Calculated properties

According to LDA on rescaled PBEsol geometries, a step kink (step edge ∥ [1-11]) on the (110) surface of W (#229) (kinked vicinal slabs (17 14 -5) and (15 10 -3) without reconstruction, 11.8 and 10.0 Å between kinks, 9.2 and 8.8 Å terraces, both kink types averaged) (remark: the same calculation in r2SCAN+rVV10 missed its lab check) has a formation energy per kink of 462 meV, an average thermal kink spacing estimated at 25 °C for non-interacting kinks of 8.7e+06 nm, an average thermal kink spacing estimated at 200 °C for non-interacting kinks of 11000 nm and an average thermal kink spacing estimated at 400 °C for non-interacting kinks of 390 nm.